Simulation summary

Q: What does r²SCAN+rVV10 give for Te12 Th7 (P-6, no. 174)?
A: The mean Bader basin volume (Th) is 24.5 Å³ and the mean Bader basin volume (Te) is 35.0 Å³.

Q: What does r2SCAN give for As4 Hf1 Pd4 Ti1 Zr1 (Pm, no. 6)?
A: The mean Bader basin volume (Hf) is 13.7 Å³, the mean Bader basin volume (Zr) is 13.8 Å³, the mean Bader basin volume (Ti) is 10.9 Å³, the mean Bader basin volume (Pd) is 18.1 Å³ and the mean Bader basin volume (As) is 20.8 Å³.

Task: estimate the r2SCAN result for Cu1 Mn1 Sb2 (Amm2, no. 38).
Answer: mean Bader basin volume (Mn) 12.9 Å³, mean Bader basin volume (Cu) 14.3 Å³ and mean Bader basin volume (Sb) 25.3 Å³

Q: What does r2SCAN give for Pt1 Sc5 Zn4 (P4/mmm, no. 123)?
A: The mean Bader basin volume (Sc) is 11.8 Å³, the mean Bader basin volume (Pt) is 27.2 Å³ and the mean Bader basin volume (Zn) is 24.2 Å³.

Q: What does r2SCAN give for LiAcO2 (Cmcm)?
A: The mean Bader basin volume (Li) is 2.8 Å³, the mean Bader basin volume (Ac) is 21.0 Å³ and the mean Bader basin volume (O) is 15.4 Å³.

Q: What does r2SCAN give for F8 Fr3 Te1 (I-42m, no. 121)?
A: The mean Bader basin volume (Fr) is 40.8 Å³, the mean Bader basin volume (Te) is 9.8 Å³ and the mean Bader basin volume (F) is 15.0 Å³.

Q: What does r²SCAN+U give for Ca1 Mn1 O4 Si1 (Cmcm, no. 63)?
A: The mean Bader basin volume (Ca) is 11.4 Å³, the mean Bader basin volume (Mn) is 12.1 Å³, the mean Bader basin volume (Si) is 2.8 Å³ and the mean Bader basin volume (O) is 15.1 Å³.

Q: What does r2SCAN give for EuScGe2O7 (C2)?
A: The mean Bader basin volume (Eu) is 15.7 Å³, the mean Bader basin volume (Sc) is 8.7 Å³, the mean Bader basin volume (Ge) is 7.7 Å³ and the mean Bader basin volume (O) is 15.3 Å³.

Task: estimate the r2SCAN result for TiTa5C6 (C2/m).
Answer: mean Bader basin volume (Ti) 8.0 Å³, mean Bader basin volume (Ta) 10.7 Å³ and mean Bader basin volume (C) 11.7 Å³

Task: estimate the r2SCAN result for Ga1 Ni3 Y2 (P63/mmc, no. 194).
Answer: mean Bader basin volume (Y) 14.9 Å³, mean Bader basin volume (Ni) 16.4 Å³ and mean Bader basin volume (Ga) 16.9 Å³

Task: estimate the r2SCAN result for Ga1 Pd6 Sc2 (R-3m, no. 166).
Answer: mean Bader basin volume (Sc) 11.6 Å³, mean Bader basin volume (Pd) 19.4 Å³ and mean Bader basin volume (Ga) 11.8 Å³

Q: What does r2SCAN give for Zr4Al11Ge (Pmmm)?
A: The mean Bader basin volume (Zr) is 16.3 Å³, the mean Bader basin volume (Al) is 17.0 Å³ and the mean Bader basin volume (Ge) is 23.0 Å³.

Task: estimate the r2SCAN result for B1 C1 Ti2 (Cmcm, no. 63).
Answer: mean Bader basin volume (Ti) 8.7 Å³, mean Bader basin volume (B) 11.4 Å³ and mean Bader basin volume (C) 13.2 Å³

Task: estimate the r²SCAN+rVV10 result for Ba1 S3 Ti1 (P21/m, no. 11).
Answer: mean Bader basin volume (Ba) 26.5 Å³, mean Bader basin volume (Ti) 9.4 Å³ and mean Bader basin volume (S) 28.4 Å³

Q: What does r2SCAN give for LaMgAuGe2 (I-4m2)?
A: The mean Bader basin volume (La) is 23.2 Å³, the mean Bader basin volume (Mg) is 6.2 Å³, the mean Bader basin volume (Au) is 27.2 Å³ and the mean Bader basin volume (Ge) is 24.7 Å³.

Q: What does r²SCAN+rVV10 give for C11H9ClN2O2 (P-1, no. 2)?
A: The mean Bader basin volume (C) is 9.5 Å³, the mean Bader basin volume (H) is 5.5 Å³, the mean Bader basin volume (O) is 15.9 Å³, the mean Bader basin volume (N) is 16.3 Å³ and the mean Bader basin volume (Cl) is 31.5 Å³.

Q: What does r2SCAN give for Pt1 Rh5 V6 (Immm, no. 71)?
A: The mean Bader basin volume (V) is 9.9 Å³, the mean Bader basin volume (Rh) is 17.1 Å³ and the mean Bader basin volume (Pt) is 19.4 Å³.

Task: estimate the r2SCAN result for La2 Pd1 Rh4 Sb3 (P-4m2, no. 115).
Answer: mean Bader basin volume (La) 21.7 Å³, mean Bader basin volume (Rh) 20.5 Å³, mean Bader basin volume (Pd) 18.8 Å³ and mean Bader basin volume (Sb) 21.8 Å³

Task: estimate the r²SCAN+rVV10 result for Rb3USb3Se8 (R-3m).
Answer: mean Bader basin volume (Rb) 29.1 Å³, mean Bader basin volume (U) 21.0 Å³, mean Bader basin volume (Sb) 22.4 Å³ and mean Bader basin volume (Se) 36.6 Å³

Q: What does r2SCAN give for La1 Mg5 (P6/mmm, no. 191)?
A: The mean Bader basin volume (La) is 31.6 Å³ and the mean Bader basin volume (Mg) is 17.4 Å³.

Task: estimate the r2SCAN result for La2Ni15Au2 (R-3m).
Answer: mean Bader basin volume (La) 18.9 Å³, mean Bader basin volume (Ni) 12.2 Å³ and mean Bader basin volume (Au) 17.2 Å³

Q: What does r2SCAN give for Au2 Ga1 Nb1 (P4/mmm, no. 123)?
A: The mean Bader basin volume (Au) is 20.2 Å³, the mean Bader basin volume (Nb) is 14.4 Å³ and the mean Bader basin volume (Ga) is 13.6 Å³.

Task: estimate the r2SCAN result for As4 Ca2 Mg1 Pd3 (P-4m2, no. 115).
Answer: mean Bader basin volume (Ca) 14.3 Å³, mean Bader basin volume (Mg) 6.1 Å³, mean Bader basin volume (Pd) 21.6 Å³ and mean Bader basin volume (As) 24.1 Å³

Q: What does r2SCAN give for Bi1 Lu1 O3 (R-3, no. 148)?
A: The mean Bader basin volume (Lu) is 12.5 Å³, the mean Bader basin volume (Bi) is 18.9 Å³ and the mean Bader basin volume (O) is 14.3 Å³.